Simulation summary

Calculations on Pb₅Se₅S [C2/m, no. 12] with HSE06 (remark: doubtful: it includes the strain energy of another functional's geometry) yield a ΔHf of -0.40 eV/atom.
With PBEsol, we obtain for potassium sodium copper sulfide (K₃NaCu₄S₄) [C2/m, no. 12] a ΔHf of -0.70 eV/atom.